SG4 run on CaOBr, chlorine incorporated on the bromine sublattice (Cl_Br) in a sheet, 1 of 8 replaced finished: EA = 4.1 eV
r2SCAN+rVV10+SOC run on Li2TeI6 [R-3], sheet, 1 layer finished: EA = 4.5 eV
r²SCAN run on Sc₄C₂SbTe [P-6m2], (11-20) facet, 6.9 Å thick layer finished: EA = 3.4 eV
HSEsol+SOC run on BiGaTeO₆ [P312], (11-20) facet, 7.8 Å thick layer finished: EA = 4.6 eV
HISS run on In₃AlO₆ [P-6m2], (11-20) facet, 3.4 Å thick layer finished: EA = 4.2 eV
HSE run on TiSiC₂ [Pmc2₁], (010) facet, 11.9 Å thick layer finished: EA = 3.0 eV
GGA-PBEsol run on Fr3OI [P63/mmc], (10-10) surface, 14.1 Å film finished: EA = 1.9 eV
LDA run on Cs₃Rb₂I₅, film, in (100) orientation,, film thickness ~8 Å, {211}-oriented with respect to the parent cubic axes, K in place of the outermost Cs finished: EA = 2.6 eV
GGA-PBEsol run on CdGaSbTe [R3m], (11-20) surface, 4.4 Å film finished: EA = 3.6 eV
GGA-PBEsol run on Ca₂AuBi [Fm-3m], (110) facet, 10.6 Å thick layer finished: EA = 3.3 eV
HSE run on BaBiS₂F [P4/nmm], (100) facet, 10.5 Å thick layer finished: EA = 4.4 eV
r²SCAN run on TlMnAsI6 [P312], (11-20) surface, 14.6 Å film finished: EA = 4.2 eV
HSE06+D3 run on TeS₂ [C2], 2D slab, number of layers: 1 finished: EA = 3.6 eV
GGA-PBEsol run on In₄GaAs₄Sb [Cm], (010) facet, 8.6 Å thick layer finished: EA = 4.0 eV
LDA run on Hg₂Zn₂STe₃ [Cm], (010) facet, 10.8 Å thick layer finished: EA = 4.6 eV
r²SCAN run on WSi3C4 [Cm], (010) surface, 6.2 Å film finished: EA = 4.5 eV
r²SCAN run on Pb4O2SBr2 [C2/m], (010) surface, 6.1 Å film finished: EA = 3.4 eV
PBEsol+D3 run on HgZnS₂, film, in (100) orientation,, roughly 10 angstroms thick, using the ordered phase's crystallographic axes finished: EA = 4.3 eV
HSE run on KFeMo₂O₈ [P-3m1], (10-10) facet, 9.8 Å thick layer finished: EA = 4.2 eV
HSE run on MgSn4ZnO6, neutral Sn vacancy (site 1 of 4) in a sheet, 36-atom cell (remark: doubtful) finished: EA = 4.0 eV
PBEsol+D3 run on Sn₃S₄Se₂, 2D slab finished: EA = 5.3 eV
GGA-PBEsol run on Cs₃K₂AuAs₂, film, in (11-20) orientation,, roughly 9 angstroms thick, using the ordered phase's crystallographic axes finished: EA = 2.2 eV
GGA-PBEsol run on CdHgZnSe3 [Cm], (010) surface, 4.2 Å film finished: EA = 3.9 eV
HSE run on PtSiS, film, in (100) orientation,, about 9 Å thick, with oxygen in place of the outermost sulfur finished: EA = 4.8 eV